Cl6Fr2Pa in #164
functional: r2SCAN+rVV10 shifted to the HSE06 gap
long-wavelength limit of the optical refractive index n∞: 1.70
ε∞: 2.90
n at 589 nm: 1.72
static electronic birefringence: 0.015
birefringence Δn at 589 nm: 0.016
Abbe's number: 50